{"formula": "4H-SiC", "sg": "P63mc", "case": "As on Si's site next to N on C's site, 4H polytype, charge +1, spin 1/2, on the hexagonal site of C and the quasi-cubic site of Si, about Cs symmetry, nucleus: C with 4 Si at 1.88 to 1.89 Å, 4.69 Å from the atom with the most spin", "xc": "HSE06", "¹³C Fermi contact term a [MHz]": 14.1, "dipolar ¹³C hyperfine coupling constant T (A∥ = a_iso + 2T) [MHz]": 1.64, "Voronoi atomic spin population ρ [electrons]": 0.016, "l = 0 projected spin population in the atom's PAW sphere [electrons]": 0.002, "p contribution to the site's PAW-sphere spin magnetisation [electrons]": 0.009}